Simulation summary

(010)-oriented Fe2AlB2 MAB phase surface, slab: large; RPBE; oxygen adsorption energy calculated with the RPBE functional -1.389 eV
orthorhombic lanthanum tin arsenide (La2SnAs) (Cmcm, no. 63), (111)-oriented surface; RPBE; oxygen adsorption energy calculated with the RPBE functional -1.41 eV